Calculated properties

* HfP2O6F2 (P-3m1): r²SCAN+rVV10 net moment 0.00 μB/atom
* CaCu5-type Cu5La: r2SCAN net moment 0.00 μB/atom
* Ca2Pd3Sb4 (I4/mmm): r2SCAN net moment 0.00 μB/atom
* BiTeTi3 (P4/nmm): r2SCAN net moment 0.00 μB/atom